Simulation summary

| formula | space group | functional | result |
|---|---|---|---|
| AuGaSn | F-43m | r2SCAN | N_5d(E_F) of Au in states/(eV·Au atom) 0.093; N_4s(E_F) of Ga in states/(eV·Ga atom) 0.12; N_4p(E_F) of Ga in states/(eV·Ga atom) 0.24; N_5s(E_F) of Sn in states/(eV·Sn atom) 0.080; N_5p(E_F) of Sn in states/(eV·Sn atom) 0.31 |
| Pt₂YZn₃ | Immm, orthorhombic | r2SCAN | N_4d(E_F) of Y in states/(eV·Y atom) 0.59; N_5d(E_F) of Pt in states/(eV·Pt atom) 0.16; N_3d(E_F) of Zn in states/(eV·Zn atom) 0.006 |